## diamond cubic Si (space group Fd-3m), Au on Si's site next to Sb on Si's site, in its lowest form at each charge
HSE06 results
remark: the spin is unsure
(0/1+) level relative to the valence band maximum: 0.29 eV
pressure coefficient of the energy separation from the VBM up to the (+1/0) level: -5 meV/GPa
pressure dependence of the (+1/0) level depth below E_C, d(E_C − E_T)/dP: -13 meV/GPa

## amorphous SiOCN with 11% H (modelled as Si40O40N18C10H14), reaction Si-C + H2S → Si-SH + H-C of one molecule with one Si-C bond, at one 2.03 Å bond picked for a low transition state, with the attacked Si bonded to 1 O, 1 N and 2 C, and the leaving C to 4 Si at angles of 99°, 115° and 116° to the bond
transition-state theory on r2SCAN+rVV10 results
remark: not checked against measurements; the glass is a bond-switching model; may be several orders of magnitude too high; the highest of 2 saddles; no tunnelling or back reaction
log10(k/s⁻¹) at 25 °C, with the molecule already next to the bond: -20.1
log₁₀ k_eff (effective rate per bond in s⁻¹, equilibrium with 1 bar gas, 25 °C): -20.1

## amorphous Si2N2O surface with 1.7 NH2/nm², 3.4 OH/nm² and 3.4 NH/nm², etch step (*NH)2(*O)SiF + HF(g) + NH3(g) → (*NH)2SiF2 + *OH + NH3(g) (HF breaking the Si-O back bond, with NH3 as the proton's relay), at the Si that starts bonded to F at 1.59, O at 1.64, N at 1.69 and N at 1.71 Å, whose 1.64 Å bond breaks, 1.18 nm² cell
HSE06-D3(BJ)//r2SCAN+rVV10 results
remark: not checked against measurements; its edge-sharing tetrahedra may be unusually reactive; one patch of a glass that a learned potential made; one site of one small amorphous model; the surface is metastable, as it has a lower form
ΔE (separated reactants → separated products): -0.70 eV
ΔE (separated reactants → adsorbed products): -1.01 eV
E_des of the gaseous product: 0.30 eV

## reactant complex of the gas-phase abstraction Ti(N(CH3)2)2Cl2 + H → Ti(CH3NCH2)(N(CH3)2)Cl2 + H2, doublet
ωB97M-V//ωB97X-D3(BJ) results
remark: not checked against measurements
enthalpy at 298 K with respect to the infinitely separated reactants: 1.0 kJ/mol

## wurtzite AlN in which Ti replaces 8.33% of the cations and C replaces 8.33% of the anions, stress-free, one quasi-random Al44Ti4C4N44 cell, uniform polarization reversal through the layered hexagonal structure
r2SCAN+rVV10 results
remark: this method missed its lab check; real films switch at far lower fields
intrinsic coercive field from the maximum slope of the switching path, forward: 24.1 MV/cm
backward intrinsic coercive field (maximum-slope estimate from the switching path): 22.8 MV/cm

## W monomer on Ag(100)
r2SCAN+rVV10 results
remark: this method missed its lab check on metal adatoms
ΔE_ads from the free atom (negative = exothermic): -2.667 eV

## baddeleyite-type hafnium oxide, substitutional Ca impurity at the Hf site neighboring a substitutional Zr impurity at the Hf site, charge -1, spin 1/2, about C1 symmetry
r2SCAN on HSE06 geometries results
remark: this charge is never the stable one
spin population summed over all Ca atoms: 0.01 electrons
spin population summed over all Hf atoms: -0.02 electrons
spin population summed over all O atoms: 1.01 electrons
spin population summed over all Zr atoms: 0.00 electrons

## reaction Rh(CH2CHCH2)(CO)2* → Rh(CH2CHCH2)(CO)* + CO* on Si-terminated MnP-type RhSi(011) (axes b < a < c) precovered with 3.8 N(CH3)2 per nm², 1.58 nm² cell
harmonic transition-state theory on r2SCAN+rVV10//rev-vdW-DF2 results
remark: the same calculation in rev-vdW-DF2 missed its lab check on clean surfaces' barriers; may be too fast, as any rise to the separated fragments isn't counted
decadic logarithm of the forward rate coefficient in s⁻¹ at 200 °C: 2.7
decadic logarithm of the forward rate coefficient in s⁻¹ at 300 °C: 4.5
decadic logarithm of the forward rate coefficient in s⁻¹ at 400 °C: 5.8
log₁₀ of the reaction probability per gas-surface collision at 300 °C, without blocking by the layer: 0.0

## amorphous In-Ga-Zn-O (In:Ga:Zn = 3:1:1), metal atom (of those within 4 Å) whose 1s level changes most at an O vacancy (charge +2)
HSE06 ΔSCF on r2SCAN geometries results
remark: not checked against measurements; a learned potential made the glass; some sites aren't minima in HSE06; some sites include a lasting rearrangement of the glass
1-sigma scatter of the In 3d core-electron binding energy shift (ΔCEBE) across 23 sites where the atom concerned is indium: 0.30 eV

## clean (110)-oriented InAs surface, reaction Bi (adatom) + As (top layer) → Bi (top layer) + As (adatom) (incorporation of an adatom), 1.57 nm² cell
rev-vdW-DF2//r2SCAN+rVV10 results
remark: not checked against measurements
incorporation energy (negative if favorable): 0.42 eV

## MoN(PF3)3_ads → MoN(PF3)2_ads + PF3_ads on Mo2N(001) (β phase, Mo/N surface termination)
r2SCAN+rVV10//rev-vdW-DF2 results
remark: this method puts whole depositions too far uphill; the program warned about an electronic state
energy of reaction with all species adsorbed separately: -0.10 eV

## dicarbonyl(cyclopentadienyl)cobalt adsorbed on bare aluminum (111), coverage 0.91 per nm², intact
r2SCAN+rVV10 results
remark: partly dissociated, with a bond stretched by over 18%; some Bader basins are ill defined
Bader charge on the adsorbate (net, positive for electron loss): -2.23 e

## adsorbate-free Co(0001), Si atom (in C5H16NSi2; bonded to N and 2 C, and to Co of the surface) of reacted SiMe3(NHSiMe3) (split into C5H16NSi2 (on Co) and CH3 (on Co)), coverage 0.68 per nm²
r2SCAN on r2SCAN+rVV10 geometries results
remark: other products may be lower
Bader effective charge of silicon in the ground state: 2.18 e
Bader charge on Si in the core-hole state, including the charge of the hole: 1.41 e
adsorbate's uptake of Bader electrons in response to core ionisation (overstates the charge transfer): 0.98

## α-cristobalite SiO2(101) with 4.9 single silanols per nm², reaction O-H* + Ge(OMe)4 → O-Ge(OMe)3* + MeOH (first ligand exchange), 1.63 nm² cell
HSE06-D3(BJ)//r2SCAN+rVV10 with a ωB97M-V cluster correction results
remark: not checked against measurements
initial-state adsorption energy ΔE_ads (negative if energetically favourable): -1.19 eV
ΔE_rxn (separated reactants → separated products): -0.84 eV
energy of the adsorbed products relative to the separated reactants, prior to desorption: -1.41 eV
ΔE_des (gaseous product): 0.57 eV

## O vacancy near the interface of m-HfO2(001) on a-SiO2, 0.7 Å into the monoclinic HfO2 from interface 1
HISS results
remark: one site in one model; a metastable level in HSE06; the defect moves or rebonds away from this site; the same calculation in HSE06 missed its lab check
trap level E_t(+2/+1) above E_V of monoclinic HfO2: 5.40 eV

## CH3OH(ads) → CH3O(ads) + H(ads) on Mo(110) at a Cl precoverage of 8.9 nm⁻², 1.12 nm² cell
RPBE//rev-vdW-DF2 results
transition-state energy relative to the gas-phase reactant: 1.69 eV